Simulation summary

trigonal tin carbide (SnC) (P3m1) / DFT-LDA / theoretical Eg 0.86 eV
orthorhombic Sn2GeSiO8 (Pmmm), biaxially strained by -1% in the (100) plane / DFT (PBE) / theoretical Eg 1.02 eV